Calculated properties

## tetragonal Gd5B8Si2 [No. 127]
PBE+U results
largest spin moment on one atom: 6.970 μB

## antiperovskite Ca3NBi [Pm-3m]
GGA-PBE results
lowest optical phonon at the zone centre (negative if imaginary): 95.64 cm⁻¹

## fluorite-type NbH2 [Fm-3m]
WC results
bulk modulus: 194 GPa

## MoSSe, sheet
MACE-MPA-0 (machine-learned potential) results
remark: without LO-TO splitting
highest zone-center phonon frequency: 410 cm⁻¹